Calculated properties

We ran PBE+D3 on a two-dimensional crystal of SbGaSe2S (two layers, turned 180°, Se over Sb) (remark: doubtful) and found that its E_vac − E_CBM is 4.86 eV.

We ran LDA on a two-dimensional crystal of platinum ditelluride (two layers, parallel, Te over Te) and found that its E_vac − E_CBM is 4.49 eV.

We ran r2SCAN on a two-dimensional crystal of tungsten disulfide (two layers, parallel, S over a hollow) (remark: doubtful) and found that its E_vac − E_CBM is 3.98 eV.

When a two-dimensional crystal of SnBiSbS4 (two layers, turned 180°, S over a deeper S) is calculated with r2SCAN (remark: doubtful), the E_vac − E_CBM is 5.07 eV.

We ran PBE on a two-dimensional crystal of molybdenum ditelluride (two layers, turned 180°, Te over Mo) and found that its E_vac − E_CBM is 3.85 eV.

We ran LDA on a two-dimensional crystal of lead selenide (two layers, parallel, Pb over a hollow) (remark: doubtful) and found that its E_vac − E_CBM is 5.82 eV.

When a sheet of WSeTe (two layers, turned 180°, Se over Te) is calculated with HSE06@PBE (remark: doubtful), the E_vac − E_CBM is 2.87 eV.

When a sheet of GeBiSbS4 is calculated with PBEsol (remark: doubtful), the E_vac − E_CBM is 5.87 eV.

We ran r2SCAN+D3(BJ) on a two-dimensional crystal of SnZnTe2 (two layers, parallel, Te over a hollow) (remark: doubtful) and found that its E_vac − E_CBM is 5.59 eV.

We ran vdW-DF-cx on a two-dimensional crystal of gallium selenide (two layers, parallel, Se over Se) and found that its E_vac − E_CBM is 3.87 eV.

When a two-dimensional crystal of BiSbSeTe2 (two layers, turned 180°, Te over Bi) is calculated with PBE+D3(BJ) (remark: doubtful), the E_vac − E_CBM is 5.00 eV.

We ran LAK on a two-dimensional crystal of molybdenum disulfide (two layers, parallel, S over S) and found that its E_vac − E_CBM is 4.22 eV.

When a two-dimensional crystal of gallium(II) sulfide (two layers, turned 180°, S over Ga) is calculated with PBE+D3, the E_vac − E_CBM is 3.65 eV.

When a two-dimensional crystal of WSTe is calculated with r2SCAN+rVV10 (remark: doubtful), the E_vac − E_CBM is 3.05 eV.

We ran revPBE on a two-dimensional crystal of indium monosulfide (two layers, turned 180°, S over a hollow) and found that its E_vac − E_CBM is 4.60 eV.

When a two-dimensional crystal of ordered In0.5Ga0.5S is calculated with LDA (remark: doubtful), the E_vac − E_CBM is 4.52 eV.

We ran HSE06 on a sheet of Sb2Se2Te (two layers, turned 180°, Se over Sb) (remark: doubtful) and found that its E_vac − E_CBM is 4.10 eV.

When a sheet of HfSe2 (two layers, parallel, Se over Se) is calculated with LDA, the E_vac − E_CBM is 5.95 eV.

When a two-dimensional crystal of tin dioxide (two layers, turned 180°, O over Sn) is calculated with HSEsol (remark: doubtful), the E_vac − E_CBM is 5.82 eV.

When a sheet of InGaTe2 (two layers, turned 180°, Te over a hollow) is calculated with SCAN (remark: doubtful), the E_vac − E_CBM is 4.27 eV.

When a two-dimensional crystal of indium monoselenide is calculated with PBE+D3, the E_vac − E_CBM is 4.40 eV.

When a two-dimensional crystal of BiSbTe3 is calculated with LDA, the E_vac − E_CBM is 4.57 eV.

When a two-dimensional crystal of nickel bromide (two layers, turned 180°, Br over a deeper Br) is calculated with PBE+D3(BJ), the E_vac − E_CBM is 5.22 eV.

When a sheet of MoSe2 (two layers, parallel, Se over Mo) is calculated with PBE+D3(BJ) (remark: doubtful), the E_vac − E_CBM is 3.96 eV.